Simulation summary

* TiFeRh3ZnAl2 (Pmm2): DFT (r2SCAN) crystallographic density D_x 8.23 g/cm3, cohesive energy 5.06 eV/atom, total density of states (TDOS) at E_F 0.211 per eV per atom
* NiPd2 (P-3m1): DFT (r2SCAN) net magnetization 0.00 μB per atom
* Cu2O(SeO4) (C2/c): r2SCAN+U+rVV10 calculated VBM–CBM gap 1.74 eV
* YAg3PdO4 (Pnma): r2SCAN+rVV10 net magnetization 0.00 μB per atom
* Cu2Hg2SiSe5 (C2221): r2SCAN+rVV10 crystallographic density D_x 6.77 g/cm3, decomposition energy (negative if stable) 9 meV per atom, cohesive energy 3.12 eV/atom, total density of states (TDOS) at E_F 0.00 per eV per atom
* FeMoO4 (P-1): r2SCAN+U maximum on-site magnetic moment 3.98 Bohr magnetons, spontaneous magnetization 0.00 T, energy change from FM to the most stable non-FM ordering -60.6 meV per magnetic atom
* Mn3InGaAs4 (Cmmm): r2SCAN+rVV10 crystallographic density D_x 6.47 g/cm3, decomposition energy (negative if stable) 287 meV per atom, cohesive energy 3.27 eV/atom, total density of states (TDOS) at E_F 0.45 per eV per atom
* RuNb2O6 (P212121): DFT (r2SCAN) crystallographic density D_x 6.38 g/cm3, decomposition energy (negative if stable) 21 meV per atom, cohesive energy 6.45 eV/atom
* MgMoN2 (P-6m2): DFT (r2SCAN) crystallographic density D_x 6.27 g/cm3, cohesive energy 5.18 eV/atom
* MgCoGe (Pnma): DFT (r2SCAN) maximum on-site magnetic moment 0.83 Bohr magnetons, spontaneous magnetization 0.00 T, magnitude of the spin polarization at the Fermi level 0.00 %, energy change from FM to the most stable non-FM ordering -18.3 meV per magnetic atom
* TiFeRhSn (F-43m): DFT (r2SCAN) average volume per atom 15.0 Å3/atom
* BaB2O4 (R3c), (11-20) surface: DFT (r2SCAN) (remark: perhaps lowered by a distortion) specific surface energy 0.70 J/m2